Computed values

pristine Ir(111), surface Ir atom (bonded to 9 Ir, and to C of the adsorbate; 0.1 Å above the adsorbate-free surface's top heavy atom) beside intact adsorbed CF3COOH, 0.98 nm⁻² coverage by RPBE ΔSCF on r2SCAN+rVV10 geometries (remark: its lab check passed, but had no case like this) → Ir 4f7/2 BE (vs. EF, one-point calibration to experiment) 60.50 eV, Ir 4f7/2 BE shift from the substrate signal -0.31 eV